{"formula": "orthorhombic calcium indate", "sg": "Pnma", "xc": "r2SCAN", "volume [Å³/atom]": 13}
{"formula": "cubic Ti3W13(111) slab", "sg": "Pm-3m", "xc": "r2SCAN", "surface energy [J/m2]": 3.6}
{"formula": "rhombohedral BiScTe3", "sg": "R3m", "xc": "HSE06+D3", "computed band gap [eV]": 0.8}
{"formula": "orthorhombic cobalt dititanate(100) slab", "sg": "Cmcm", "xc": "r2SCAN+U+rVV10", "surface energy [J/m2]": 1.1}
{"formula": "tetragonal CeCoGe3", "sg": "I4mm", "xc": "r2SCAN", "density [g/cm³]": 7.66, "energy above competing phases [meV/atom]": -29, "cohesive energy [eV/atom]": 4.61, "states at Fermi level [per eV per atom]": 0.43}
{"formula": "orthorhombic K2UOS3", "sg": "Pnma", "xc": "r2SCAN", "volume [Å³/atom]": 26}
{"formula": "trigonal Bi4SiSe7", "sg": "P-3m1", "case": "As_i", "xc": "a hydrogen-like model (on r2SCAN+rVV10's band mass)", "remark": "a hydrogen-like estimate", "defect's donor level, below the conduction-band bottom [eV]": 0.00}
{"formula": "tetragonal ZrTa2N", "sg": "P4/nmm", "case": "dilute limit of Cu doping", "xc": "r2SCAN", "heat of solution of Cu [eV]": 0.87, "heat of solution of Cu at saturation [eV]": 0.93, "change of volume by one atom of Cu [Å³]": -5.7, "excess of the heat at saturation over that from the element [eV]": 0.07}
{"formula": "tetragonal barium orthogermanate(001) slab", "sg": "I4/mmm", "xc": "r2SCAN+U", "surface energy [J/m2]": 0.4}
{"formula": "Sr2MgTeO6", "sg": "C2/m", "xc": "r2SCAN+rVV10", "volume [Å³/atom]": 12}
{"formula": "tetragonal ZnBeTe2", "sg": "I-42d", "xc": "HSE06", "computed band gap [eV]": 2.8}
{"formula": "orthorhombic YPd6Hg5(010) slab", "sg": "Cmmm", "xc": "RPBE", "adsorption energy of H by RPBE [eV]": 0.27}